1. monoclinic gallia, tellurium substituting for oxygen, oxygen site having 3 gallium neighbours, mean distance 1.91 Å, excess of spin-up over spin-down worth 0 μB at charge +4 and 1 μB at charge +3: HISS (remark: the same atoms are lower as another defect; a lower electronic state was found; one charge is never the lowest (negative U); an unsure charge correction; such values missed their lab check) vertical photoionization energy (electron release from charge +3) 4.96 eV
2. amorphous HfO₂ with one added Ru atom, charge -1 e, most stable site in each amorphous cell, cell-averaged: DFT (r2SCAN) (remark: a learned potential made the glass) Bader charge of Ru -0.11 e, net spin moment 1 μB